Formula, Space group, Functional, EFG asymmetry (Pd), Electric field gradient Vzz at Pt [×10²¹ V/m²], EFG asymmetry (Pt)
tetragonal Pd4Pt4Ga, I4/mmm, r²SCAN, 0.81, -1.07, 0.99